| Formula | Space group | Theory | Spin splitting between the valence band edges [eV] | Onset of opposite-spin states above the bottom of the conduction band [eV] |
|---|---|---|---|---|
| RhLi2Rb2O4 | C2/m | r2SCAN | 0.24 | 1.30 |
| VMgKBr6 | C2/c | r2SCAN+U+rVV10 | 0.46 | 1.25 |